DFT results

* Pt<sub>3</sub>SSe<sub>4</sub>Te [Cm, monoclinic]: r²SCAN+D3(BJ) theoretical density 9.137 g/cm^3, mean nearest-neighbour distance 2.492 angstrom, length of lattice vector a 12.34 angstrom, lattice parameter b 3.752 angstrom, cell length c 8.412 angstrom, β (conventional cell) 98.13 °
* ordered Sn<sub>0.45</sub>Ge<sub>0.15</sub>Si<sub>0.4</sub> [C2, monoclinic]: PET-OMat-S (machine-learned potential) modulus of rigidity (Hill average) 33.28 GPa, VRH Young's modulus 82.20 GPa, highest Γ-point phonon frequency of the simulation cell 385.8 cm-1, E<sub>mix</sub> (ref. Ge<sub>3</sub>Si<sub>2</sub> and Sn<sub>3</sub>Si<sub>2</sub>, both Imm2) 10.23 meV per atom, Poisson's ratio (Hill) 0.235, empirical Vickers hardness estimate 5.025 GPa
* Mn2Fe2Co2GaAl [P-4m2], neutral Co vacancy, 32-atom cell: DFT-PBEsol (remark: doubtful) average outward breathing displacement of the defect's nearest neighbours -0.106 angstrom, largest host-atom relaxation distance 0.137 angstrom
* Bi2Pd [Fm-3m], Sb substituting for Bi, 1 in 16: DFT-r2SCAN length of lattice vector a 6.794 angstrom, mean distance between the dopant and its 4 nearest neighbours 2.868 angstrom, ΔV<sub>atom</sub>/V<sub>atom</sub> -0.572 %
* ordered GaP<sub>0.25</sub>Sb<sub>0.75</sub> [R3m, rhombohedral], tin substituting for gallium (site 1 of 4), site fraction 1/16: DFT (LDA) (remark: doubtful: it includes the strain energy of another functional's geometry) ΔE<sub>sub</sub> 1.0 eV
* Cd<sub>2</sub>S<sub>2</sub>SeSn [P3m1, trigonal], (11-20) face, 4.0 Å thick layer: SOGGA theoretical bandgap 2.1 eV
* Bi<sub>2</sub>Ti<sub>4</sub>V [I4/mcm, tetragonal], (100) face, 10.4 Å thick layer: DFT-r2SCAN DOS within ~0.2 eV of E<sub>F</sub> 0.929 states/eV per atom
* BaCuZn<sub>2</sub> [R-3m, rhombohedral]: DFT-HSE06 DOS within ~0.2 eV of E<sub>F</sub> 0.528 states/eV per atom, mean Fermi speed 6.063 10⁵ m/s
* BrClO<sub>2</sub>Pb<sub>2</sub>Sr [P-1, triclinic]: r²SCAN+rVV10 V/N 25 Å³/atom
* Hf<sub>3</sub>PtS<sub>8</sub>, neutral sulfur monovacancy (site 2 of 4) in a sheet, 36-atom supercell: DFT-r2SCAN vertical height h between the lowest and highest atoms 4.257 angstrom, average outward breathing displacement of the defect's nearest neighbours 0.493 angstrom, largest host-atom relaxation distance 0.885 angstrom
* bismuth selenoiodide [P2<sub>1</sub>/m, monoclinic], sulfur substituting for iodine, site fraction 1/8: r²SCAN+D3(BJ) length of lattice vector a 6.762 angstrom, lattice parameter b 4.177 angstrom, cell length c 7.414 angstrom, mean distance between the dopant and its 3 nearest neighbours 2.760 angstrom, ΔV<sub>atom</sub>/V<sub>atom</sub> -3.315 %
* B<sub>2</sub>BaIrRh [I-4m2, tetragonal], (100) face, 7.8 Å thick layer: DFT-HSE06 theoretical bandgap 0.0 eV
* GdP<sub>5</sub> [P2<sub>1</sub>/m, monoclinic], (001) face, 15.5 Å thick layer: DFT-PBEsol E<sub>vac</sub> − E<sub>CBM</sub> 4.7 eV
* GaHfRh<sub>2</sub> [I4/mmm, tetragonal], platinum substituting for rhodium, site fraction 1/16: DFT-r2SCAN length of lattice vector a 4.189 angstrom, cell length c 6.994 angstrom, mean distance between the dopant and its 12 nearest neighbours 2.822 angstrom, ΔV<sub>atom</sub>/V<sub>atom</sub> 0.403 %
* K4Ag2SbBi [Amm2], neutral Sb vacancy, 32-atom cell: DFT-PBEsol (remark: doubtful) total magnetic moment per cell 0.487 μB, largest atomic spin magnetic moment 0.015 μB
* purple plague (AuAl<sub>2</sub>), copper substituting for aluminum, site fraction 1/32: DFT (LDA) (remark: doubtful) DOS within ~0.4 eV of E<sub>F</sub> 0.348 states/eV per atom
* Al<sub>5</sub>Co<sub>2</sub> [P6<sub>3</sub>/mmc, hexagonal], iridium substituting for cobalt (12-fold site), site fraction 1/8: AM05 DOS within ~0.4 eV of E<sub>F</sub> 0.274 states/eV per atom
* BaNb7O9 [P4/mmm], Ag substituting for Nb (site 3 of 3), 7.14% Ag: DFT-r2SCAN length of lattice vector a 4.193 angstrom, cell length c 12.58 angstrom, mean distance between the dopant and its 4 nearest neighbours 2.323 angstrom, ΔV<sub>atom</sub>/V<sub>atom</sub> 0.686 %
* GeSi11C2 [Cm], B substituting for C (site 1 of 2), 1 in 6: GFN1-xTB (tight binding) DOS within ~0.4 eV of E<sub>F</sub> 0.193 states/eV per atom
* AlCaCuZn [R3m, rhombohedral], (11-20) face, 4.2 Å thick layer: DFT-r2SCAN work function φ 3.8 eV
* AlB2-type hafnium diboride [P6/mmm, hexagonal], rhenium substituting for hafnium, site fraction 1/8: SCAN DOS within ~0.4 eV of E<sub>F</sub> 0.181 states/eV per atom
* La<sub>4</sub>Si<sub>5</sub>Zn<sub>3</sub> [P-6m2, hexagonal], copper substituting for zinc (site 1 of 2), site fraction 1/9: DFT-HSE06 DOS within ~0.4 eV of E<sub>F</sub> 0.380 states/eV per atom
* Ge<sub>2</sub>PdZr<sub>2</sub> [P4/mbm, tetragonal], (100) face, 6.6 Å thick layer: r²SCAN+D3(BJ)-ATM theoretical bandgap 0.0 eV
* BrI<sub>2</sub>Na<sub>3</sub> [I4/mmm, tetragonal], (110) face, 15.7 Å thick layer: r²SCAN+D3(BJ) (remark: doubtful: it includes the strain energy of another functional's geometry) surface energy γ 0.2 J/m2
* ordered Pb<sub>4</sub>MgTe<sub>0.5</sub>S<sub>2.5</sub>Se<sub>2</sub> [Amm2, orthorhombic]: DFT-PBEsol E<sub>form</sub> -0.6 eV per atom
* ordered Hg<sub>0.25</sub>Zn<sub>0.75</sub>S<sub>0.625</sub>Se<sub>0.375</sub> [R3m, rhombohedral], arsenic substituting for selenium (site 1 of 3), site fraction 1/9: DFT-r2SCAN ΔE<sub>sub</sub> 2.1 eV
* Hf2MnCo3 [R-3m]: DFT-PBEsol V/N 13 Å³/atom
* AlAs<sub>4</sub>Ga<sub>5</sub>Sb<sub>2</sub> [P3m1, trigonal]: HISS+SOC theoretical widest DOS gap near the Fermi level E<sub>F</sub> 0.366 eV, theoretical electronic gap between occupied and empty levels 0.366 eV
* IrRhTi<sub>4</sub> [P4/mmm, tetragonal]: r²SCAN+SOC DOS within ~0.2 eV of E<sub>F</sub> 0.391 states/eV per atom
* MnBiO4 [I41/amd], (110) surface, 7.7 Å film: SevenNet-0 (machine-learned potential) surface energy γ 0.4 J/m2
* Co<sub>2</sub>Mn<sub>3</sub>Te<sub>6</sub> [R-3, rhombohedral]: PET-OMat-S (machine-learned potential) V/N 22 Å³/atom
* zinc aluminate spinel [Fd-3m, cubic], iridium substituting for aluminum, site fraction 1/8: r²SCAN+rVV10 ΔE<sub>sub</sub> 7.1 eV